Formula, Symmetry, Method, Formation energy per atom [eV per atom], observed
Cd8Si25C25, P3m1, PBEsol, -0.20, -
orthorhombic Nd3Si2C2, Cmmm, r2SCAN, -0.56, -
tetragonal InSnSeCl, P4/nmm, vdW-DF3-opt2, -0.69, -
trigonal Ni2BeGe2, P-3m1, r2SCAN, -0.20, -
chalcopyrite ZnSiAs2, -, r2SCAN, -0.28, formation enthalpy -92.9 kJ/mol
monoclinic CsCuMgTe2, P2/m, r2SCAN+rVV10, -0.89, -
rhombohedral Bi2GeTe4, R-3m, r2SCAN+rVV10, -0.20, "formation enthalpy -149.8 kJ/mol (298 K, EMF)"
tetragonal Pt3Al5Si, P4/nmm, r2SCAN, -0.89, -
orthorhombic RhO(OH), Pmn21, r2SCAN, -1.02, -
hexagonal NeHfCl3, P63/mmc, r2SCAN+rVV10, -1.62, -
scheelite-type NaLaMo2O8, I-4, r2SCAN, -2.63, -
trigonal BiPdTe, P3m1, r2SCAN+rVV10, -0.30, -